Calculated properties

At the r2SCAN level, a MnSc gate on amorphous Al2O3 (remark: a learned potential made the glass; this method failed a lab check: effective work function on HfO₂) shows a gate electrode EWF of 3.358 eV. According to r²SCAN+rVV10, WSSe monolayer (S side down) on a Ta (110) electrode has a work of separation without relaxation of 1.787 J/m2, an interface distance d of 2.237 angstrom, a work function Φ of the contact of 4.982 eV and a change in vacuum level upon adsorption of the 2D material of -1.019 eV. According to r²SCAN+rVV10, orthorhombic BaCO3 (001) deposited on rhombohedral RbHoO2 (0001) has a W_sep of 0.79 J/m2, a shortest film–substrate distance of 2.66 angstrom and an interface dipole Δ of 1.72 eV. At the r²SCAN+rVV10 with HSE06 band edges level, the hexagonal Ti (0001)/orthorhombic P (010) contact (remark: this method failed a lab check: a barrier's change between two metals on one substrate) shows a Φ_Bn of 0.23 eV and a Φ_Bp of 0.16 eV. At the r²SCAN+rVV10 with HSE06 band edges level, the tetragonal CuGaS2 (110)/cubic BeSe (110) heterointerface (remark: this method missed its lab check) shows a barrier height for electrons going from BeSe to CuGaS2 of -0.75 eV. According to r²SCAN+rVV10, I41/amd YSi2(001) on I-42d CdSnAs2(100) has a shortest film–substrate distance of 2.37 angstrom and an interface dipole Δ of 0.08 eV. At the r²SCAN+rVV10 with HSE06 band edges level, the tetragonal BaTe3 (001)/tetragonal Cu2WS4 (001) heterointerface shows a barrier height for holes going from BaTe3 to Cu2WS4 of 0.12 eV and a barrier height for electrons going from Cu2WS4 to BaTe3 of -0.80 eV. According to r²SCAN with HSE06 band edges, the AlN (10-10)–LaPb3 interface (remark: this method failed its lab check) has a Φ_Bn of 2.40 eV and a Φ_Bp of 3.21 eV. At the r²SCAN+rVV10 level, monoclinic Ta2Se3 (10-1) deposited on C-type Lu2O3 (100) shows a shortest film–substrate distance of 1.96 angstrom and an interface dipole Δ of 0.66 eV. At the r²SCAN with HSE06 band edges level, the ZnSe (001)–TiAl3 interface (remark: this method failed its lab check) shows a Φ_Bn of 0.84 eV and a Φ_Bp of 1.45 eV. At the r2SCAN level, Ti2Cu3 on SiGe(001) shows an energy per unit interface area of -0.35 J/m2. At the r²SCAN+rVV10 level, I41/amd ZrSiO4(100) on R-3m Ba2NF(0001) shows a W_sep of 1.06 J/m2, a shortest film–substrate distance of 2.02 angstrom and an interface dipole Δ of 0.74 eV.